Simulation summary

With DFT (PBEsol), we obtain for a (100) film of TiGa3 (about 8 Å thick) an electronic DOS in a window of about ±0.2 eV centered on the Fermi energy of 0.730 states/eV per atom. Calculations on an isolated sheet of Hf2ZrS6 in P-31m (2 layers thick) with DFT-LDA yield an electron affinity χ of 5.56 eV. With r2SCAN meta-GGA, we obtain for the point defect N_O in wurtzite MgO in P63mc (x_N = 6.25%) a unit-cell edge length a of 3.323 Å, a unit-cell parameter c of 4.954 Å, an average of the 4 shortest interatomic distances from the doping site of 2.053 Å and an atomic volume change ΔΩ/Ω_0 of 0.498 %. Calculations on Ge4STe2Se in Pm with rVV10 yield an average bond length from Se to its 3 closest atoms of 2.640 Å and an average bond length from Te to its 3 closest atoms of 2.821 Å. Calculations on antifluorite Mg2Ge in Fm-3m with HSE06@PBE yield a calculated bandgap of 0.53 eV. As measured, it has a band gap of 0.57 eV (0 K, indirect). With DFT-LDA, we obtain for the point defect In_Sn (site 2 of 4) in SnGe in P3m1 (biaxial ε_∥ = +1% on (0001), 6.25% In) (remark: doubtful) a total spin moment per cell of 0.000 μB and a largest atomic spin magnetic moment of 0.000 μB. With DFT (PBE), we obtain for the orthorhombic NiGe(010) surface (film 6.9 angstroms in thickness) an E_vac − E_F of 4.58 eV. With RPBE, we obtain for the point defect Sn_Sb in Al3As2Sb in P3m1 (substituted fraction x = 1/4) (remark: doubtful: the moment doesn't fit the electron count, so bands are partly filled on this k-mesh) a calculated largest energy gap near the Fermi level of 0.262 eV and a calculated E_LUMO − E_HOMO of 0.000 eV.